C solute atom at the [001] symmetric tilt Σ5 (210) grain boundary in face-centred cubic Rh, solute coverage of one atom per 0.81 nm² / r²SCAN (remark: not checked against measurements; the host has moments that may be an artifact) / surface binding energy of the solute relative to an interstitial site in bulk Rh, negative for binding, at the most stable site on either fracture surface: -1.32 eV
O at the Rh(111)/β-Si3N4(0001) coincidence interface, solute coverage 1 atom per 1.56 nm², 25:3 coincidence cell, 30° rotation, Si3N4 strained 2% and 2% / r²SCAN (remark: not checked against measurements; an idealized interface, with no sites tried inside the Si3N4; the host has moments that may be an artifact) / E_seg,FS (interstitial site in bulk Rh, solute on the Rh fracture surface, negative if favourable): -3.20 eV
interfacial B at coincident Rh(111)/TiN(001), solute coverage 1 atom per 1.00 nm², 16:11 coincidence cell, 4.3° rotation, TiN strained 2.4% and -0.8% / r²SCAN (remark: not checked against measurements; an idealized interface, with no sites tried inside the TiN; the host has moments that may be an artifact) / free-surface segregation energy (interstitial, bulk Rh reference, solute on the TiN fracture face, negative = binding): 1.87 eV